| Compound | Space group | System | Functional | Remark | Result |
|---|---|---|---|---|---|
| interstitial O near the interface of SiO2 on Si(110) | - | 0.3 Å into the Si from interface 1, bonded to 3 Si at charge +2, bonded to 2 Si at charge 0 | HSE | one site in one model; one charge is only metastable; its depth differs with its charge; this method missed its lab check | defect level (+2/0) above EV of silicon -0.66 eV; EC − Et (+2/0, Si) 1.79 eV; (+2/0) charge transition level above the VBM of amorphous SiO2 2.87 eV; E_CBM(a-SiO2) − ε(+2/0) 4.60 eV; defect level (+1/0) above EV of silicon -1.47 eV; EC − Et (+1/0, Si) 2.59 eV |
| pristine Co(0001) | - | ordered monolayer of the phosphonic acid C8H19O3P (R-PO(OH)2 → RPO3* + H2, R = octyl), molecules packed at 3.81 per nm², 1 to a cell | BEEF-vdW on rev-vdW-DF2 geometries | not checked against measurements | average reaction energy per adsorbate (uncoated surface and gas as reference, negative = favourable) -0.92 eV; work function of the bare surface 5.14 eV |
| 4H-SiC | P63mc | Ni on Si's site, 4H polytype, charge +1, spin 1/2, on the hexagonal site of Si, about Cs symmetry, nucleus: Ni with 4 C at 1.92 to 1.94 Å, part of the defect and with the most spin | r²SCAN on HSE06 geometries | not checked against measurements | nickel-61 quadrupolar coupling constant CQ -37.0 MHz |
| wurtzite-structure GaN with 50% of its cation sites occupied by Sc | - | ε = +2% (biaxial), (0001) film, Ga24Sc24N48 SQS supercell, collective wurtzite-to-wurtzite inversion via the layered-hexagonal geometry | HSE06 on r²SCAN+rVV10 geometries | - | theoretical bandgap (at the transition state) 2.50 eV |
| rutile-phase TiO2 with 1 substitutional Si on the Ti sublattice per 8-formula-unit supercell | - | stress-free, space group C2/m, the ideal rutile cell's axes a ≤ b | DFT-LDA | the same calculation in r2SCAN+rVV10 missed its lab check; undoped rutile TiO2 comes out much too soft | frequency of the a-polarised soft phonon 160 1/cm; soft-mode frequency ωs in the b direction 160 1/cm; soft-mode frequency along the c axis 125 1/cm; soft-mode fraction of the ionic dielectric constant along a 0.29; fractional soft-mode contribution to ε_ion along b 0.29; fraction of the c-axis ionic permittivity due to the soft mode 0.40 |
| β-ZrF4(100) slab | - | reaction Zr* + 4 F* + H(Me2amd)(g) → Zr vacancy + ZrF3(Me2amd)(g) + HF(g) (Me2amd = N,N'-dimethylacetamidinate) at a top Zr atom (originally bonded to 6 F), lateral cell area of 1.54 nm² | rev-vdW-DF2//r²SCAN+rVV10 | r2SCAN+rVV10 missed its lab check on which materials etch | overall reaction energy per atom removed 2.90 eV |
| clean (100) surface of TiN | - | phenylphosphonic acid adsorbed, lateral cell area 1.16 nm², under 10 Pa of gas | transition-state theory on rev-vdW-DF2//r²SCAN+rVV10 | not checked against measurements | log10 of the equilibrium fractional coverage by the intact molecule at 250 °C, ignoring reactions -0.3 |
| Ta2O5 glass | - | reaction Ta-O + NH3 → Ta-NH2 + H-O of one molecule with one Ta-O bond, one site chosen for a low-lying TS, d(Ta–O) = 2.04 Å, ∠Ta–O–Ta = 159°, 6 O on the attacked Ta, 2 Ta on the leaving O | transition-state theory on r²SCAN+rVV10 | not checked against measurements; a learned potential made the glass; other bonds change too; may be several orders of magnitude too high; the search is unsure in glasses with a metal; rough, as the saddle's unstable mode wasn't resolved; the attacked bond doesn't fully break; includes a lasting rearrangement of the glass; a higher saddle may lie on the way; no tunnelling or back reaction | log10 per-bond rate (s⁻¹, equilibrated with 1 bar of gas, 25 °C) 2.3 |
| gas-phase reaction SiBr2(CH3)2 → SiBr(CH2)(CH3) + HBr | - | - | ωB97M(2)//PBE0-D3(BJ) | not checked against measurements | 298 K enthalpy of reaction 326.5 kJ/mol |
| gaseous Nb(NtBu)(NEt2)2 | - | name: (tert-butylimido)bis(diethylamido)niobium | ωB97X-D3(BJ) | - | Nb Hirshfeld charge 0.60 e; Hirshfeld charge on the NtBu ligand -0.32 e; least positive Hirshfeld charge on one diethylamido ligand -0.16 e; most positive Hirshfeld charge on one diethylamido ligand -0.12 e; Hirshfeld Nα − Nβ for the Nb atom 0.96; Hirshfeld spin population (Nα − Nβ) of the tBuN moiety 0.00 |
| bare Mo(110) surface | - | reaction phenol → OPh* + H* (by O-H scission), lateral cell area 1.12 nm², under 10 Pa of gas | transition-state theory on optB88-vdW//r²SCAN+rVV10 | r2SCAN+rVV10 missed its lab check on sticking probabilities | log10 of the net turnover frequency in s⁻¹ at 150 °C, neglecting competing reactions 4.4; log10 of the net turnover frequency in s⁻¹ at 250 °C, neglecting competing reactions 4.4; log10 of the net turnover frequency in s⁻¹ at 350 °C, neglecting competing reactions 4.3; log10 of the net turnover frequency in s⁻¹ at 450 °C, neglecting competing reactions 4.3 |
| isolated system of one neutral calcium atom and one neutral tungsten atom | - | lowest-lying state found, unrestricted orbitals | scalar-relativistic Hartree-Fock | unlike r2SCAN's | net number of unpaired electrons at 1.4 Å 2; net number of unpaired electrons at 1.5 Å 4; net number of unpaired electrons at 1.6 Å 4; net number of unpaired electrons at 1.8 Å 4; net number of unpaired electrons at 2 Å 6; net number of unpaired electrons at 2.2 Å 6 |
| isolated system of one neutral rhodium atom and one neutral cadmium atom | - | lowest-energy electronic solution found | scalar-relativistic r²SCAN | - | highest occupied molecular orbital (HOMO) energy at r = 0.35 Å -3.94 eV; highest occupied molecular orbital (HOMO) energy at r = 0.4 Å -4.96 eV; highest occupied molecular orbital (HOMO) energy at r = 0.45 Å -4.13 eV; highest occupied molecular orbital (HOMO) energy at r = 0.5 Å -5.56 eV; highest occupied molecular orbital (HOMO) energy at r = 0.6 Å -5.03 eV; highest occupied molecular orbital (HOMO) energy at r = 0.7 Å -5.39 eV |
| bare monoclinic ZrO2(-111) | - | ordered monolayer of the amine C12H27N (R-NH2 → RNH2*, R = dodecyl), 2.25 molecules per nm², 1 per cell | rev-vdW-DF2 | not checked against measurements | average reaction energy per adsorbate (uncoated surface and gas as reference, negative = favourable) -2.21 eV; area-normalized reaction energy with respect to the uncoated substrate and the vapor (negative values favorable) -5.0 eV/nm² |
| gaseous PbO2 | - | name: lead dioxide | ωB97M-V//ωB97X-D3(BJ) | not checked against measurements | vertical ionization energy 10.67 eV; EA (vertical) 1.02 eV; EA_adiab 2.37 eV; negative-ion vertical detachment energy 2.91 eV |
| gaseous PdO⁺ | - | quartet, cation of: palladium monoxide | ωB97M-V//ωB97X-D3(BJ) | the doublet is spin-contaminated, so the true gap may differ much | E_elec(S = 1/2) − E_elec(S = 3/2) 0.46 eV |
| reaction of NH3 with TaO(OH)2–OTaO(OH)2 (model compound for Ta2O5) that cleaves the Ta–O linkage in aqueous solution | - | pathway with the entering group first bound to the metal, at 1 M etchant with 3 more explicit waters | ωB97M-V/SMD//B3LYP-D4 | this method missed its lab check; includes the metal's uptake of water; the metal may hold too few waters; forms with a further bridge, which can be much lower, were left out | electronic energy of the pre-reaction complex with respect to the separated reactants -172.6 kJ/mol; electronic energy of transition state 1 (tantalum–nitrogen bond formation) referenced to the infinitely separated reactants -100.0 kJ/mol; reaction intermediate electronic energy (bond not yet cleaved, incoming non-water group coordinated to the metal, zero at infinitely separated reactants) -160.9 kJ/mol; ΔE_elec of the Ta–O bond-breaking transition state TS2 vs. separated reactants -99.6 kJ/mol; Eel(product complex) − Eel(separated reactants) -124.8 kJ/mol |
| copper (Cu) | Fm-3m, no. 225 | B_i-H_i defect pair, supercell of 108 sites, d(B–H) = 2.73 Å, 2 host neighbors in common, CN(B–Cu) = 6, CN(H–Cu) = 6 | r²SCAN | - | excess relaxation volume of the pair over the two separated defects combined 0.3 Å3; max. displacement of a matrix atom 0.19 Å; Bader charge on B -0.26 e; shortest boron-copper distance 1.93 Å; Bader charge on H -0.28 e; shortest hydrogen-copper distance 1.77 Å |
| adsorbed Sb cluster of size n = 4 on W(110) | - | most stable structure located, not reacted with the substrate | GGA-PBEsol | the same calculation in r2SCAN+rVV10 missed its lab check; a much lower form may have been missed; a larger cell may hold a lower, longer shape | energy gain per atom on clustering of isolated adatoms (positive if clustering is favorable) -0.16 eV; adatom detachment energy (one atom, final state an isolated adatom) -0.22 eV; cluster binding energy per atom with respect to atoms in vacuum (> 0 if bound) 4.90 eV; energy required to break up into separate 2- and 2-atom clusters on the surface -0.27 eV |
| NO-covered Ru(10-15) | - | simulation cell of 1.35 nm² in the surface plane | RPBE//rev-vdW-DF2 | - | E_ads per adsorbate at 11.8 nm⁻² (average, negative = bound) -1.95 eV; E_ads per adsorbate at 13.3 nm⁻² (average, negative = bound) -1.75 eV; E_ads per adsorbate at 14.8 nm⁻² (average, negative = bound) -1.57 eV; E_ads per adsorbate at 17.7 nm⁻² (average, negative = bound) -1.06 eV |
| La2Ni2In | P4/mbm, no. 127 | cell and coordinates from the r²SCAN meta-GGA | r²SCAN + spin-orbit coupling | - | mean Fermi velocity vF 4.10 ×10⁵ m/s |
| gas-phase dissociative electron attachment e⁻ + GeCl2(NMe3) → GeCl(NMe3)⁻ (as loosely held pieces) + Cl | - | - | ωB97M-V//ωB97X-D3(BJ) | not checked against measurements | thermodynamic energy threshold E_thr at 0 K 3.78 eV |
| intermediate of the gas-phase ligand exchange TiBr4 + Al(N(CH3)2)3 → Ti(N(CH3)2)Br3 + Al(N(CH3)2)2Br | - | spin multiplicity 1, containing both the breaking and the forming bonds | ωB97X-D3(BJ) | - | Ti-Br bond length (bond that breaks during the reaction) 2.68 Å; Mayer bond order (MBO) of the Ti–Br bond cleaved during the reaction 0.60; Al-N bond length (bond that breaks during the reaction) 1.99 Å; Mayer bond order (MBO) of the Al–N bond cleaved during the reaction 0.53; d(Ti–N) for the bond formed by the reaction 2.01 Å; Ti-N Mayer bond order (bond formed by the reaction) 0.79 |
| a-Si3N4 with an areal density of 4.3 per nm² for NH2 and 4.3 per nm² for NH | - | bis(ethylbenzene)molybdenum adsorbed on a full inhibitor layer of butanal (bound by butanal → C4H8O*; 0.9 per nm²), lateral cell area 1.16 nm², under 10 Pa of gas | transition-state theory on rev-vdW-DF2//r²SCAN+rVV10 | not checked against measurements; crowded by its periodic images; one patch of a glass that a learned potential made; the slab has a lower form; with estimated vibrations | log10 of the equilibrium fractional coverage by the intact molecule at 250 °C, ignoring reactions -6.4 |